First-principles data

compound, system, method, remark, passivation reaction energy (negative if exothermic) exchanging atoms with rhombohedral Sb and Si (Fermi level at mid-gap of Si0.5Ge0.5) [eV]
"a Si dangling bond (backed by one Ge, one O and one Si) with Sb in place of the Si near the interface of SiO2 on Si0.5Ge0.5(001) strained to Si", 0.7 Å into the Si0.5Ge0.5 from interface 2, r2SCAN meta-GGA, one site in one model; not checked against measurements, 0.29